crystal	case	theory	remark	result
amorphous Ga-Zn mixed oxide with a molar Ga-to-Zn ratio of 1:5	O atom (bonded to 1 Ga and 2 Zn at 1.82 to 1.93 Å), pristine structure from quench run 5	HSE06 on r²SCAN geometries	such values missed their lab check; a learned potential made the glass	¹⁷O quadrupole coupling C_Q (eQV_zz/h) 6.10 MHz
amorphous In-Ga-Zn oxide (In:Ga:Zn = 1:3:6)	O atom (bonded to 1 Ga and 2 Zn; 3.90 Å from the defect) at interstitial H (charge +1; as a hydroxyl; nearest metals Ga at 2.4 Å, Ga at 2.5 Å, Zn at 2.8 Å, In at 3.4 Å and Zn at 3.5 Å)	LAK on r²SCAN geometries	such values missed their lab check; a learned potential made the glass	¹⁷O quadrupole coupling C_Q (eQV_zz/h) 4.93 MHz
amorphous In-Ga oxide (In:Ga = 1:5)	O atom (bonded to 4 Ga; 3.53 Å from the defect) at interstitial H (charge +1; as a hydroxyl; nearest metals Ga at 2.3 Å, Ga at 2.6 Å, Ga at 2.8 Å, Ga at 2.8 Å and Ga at 2.8 Å)	r2SCAN meta-GGA	such values missed their lab check; a learned potential made the glass	¹⁷O quadrupole coupling C_Q (eQV_zz/h) -4.60 MHz; EFG tensor asymmetry 0.63
amorphous Ga-Zn oxide (Ga:Zn = 2:1)	O atom (bonded to 3 Ga at 1.86 to 1.91 Å), defect-free, quenched sample 3	HSE06 on r²SCAN geometries	such values missed their lab check; a learned potential made the glass	¹⁷O quadrupole coupling C_Q (eQV_zz/h) 5.37 MHz
amorphous In-Ga-Zn oxide (In:Ga:Zn = 1:4:1)	O atom (bonded to 2 Ga and 1 Zn; 3.75 Å from the defect) at an O vacancy holding one H (charge +1; as H on metal; the missing O was bonded to 1 In and 2 Ga; nearest metals Ga at 2.0 Å, In at 2.1 Å, Ga at 2.2 Å, Ga at 3.1 Å and In at 3.6 Å)	r2SCAN meta-GGA	such values missed their lab check; a learned potential made the glass	¹⁷O quadrupole coupling C_Q (eQV_zz/h) 5.97 MHz; EFG tensor asymmetry 0.77
amorphous oxide with a metal composition of In:Ga:Zn = 2:1:2	O atom (bonded to 1 In, 1 Ga and 2 Zn; 3.05 Å from the defect) at interstitial H (charge -1; as H on metal; nearest metals Zn at 1.6 Å, In at 2.1 Å, In at 2.6 Å, In at 3.0 Å and In at 3.4 Å)	HSE06 on r²SCAN geometries	such values missed their lab check; a learned potential made the glass; usually not the lowest form at this charge	¹⁷O quadrupole coupling C_Q (eQV_zz/h) 2.09 MHz
amorphous Ga-Zn mixed oxide with a molar Ga-to-Zn ratio of 1:2	O atom (bonded to 1 Ga and 3 Zn; 3.12 Å from the defect) at an O vacancy (charge 0; the missing O was bonded to 4 Zn; nearest metals Zn at 1.4 Å, Zn at 1.4 Å, Zn at 1.7 Å, Zn at 3.1 Å and Zn at 3.4 Å)	r2SCAN meta-GGA	such values missed their lab check; a learned potential made the glass	¹⁷O quadrupole coupling C_Q (eQV_zz/h) -2.13 MHz; EFG tensor asymmetry 0.56
amorphous oxide with a metal composition of In:Ga:Zn = 2:3:1	O atom (bonded to 1 In and 3 Ga; 3.00 Å from the defect) at an O vacancy with one H 5.5 Å away (charge +1; as H on metal; the missing O was bonded to 1 In and 2 Ga; the metals nearest to the vacant site are Ga at 1.8 Å, Ga at 2.1 Å, In at 2.3 Å, Ga at 2.8 Å and Ga at 3.3 Å)	LAK on r²SCAN geometries	such values missed their lab check; a learned potential made the glass	¹⁷O quadrupole coupling C_Q (eQV_zz/h) 2.62 MHz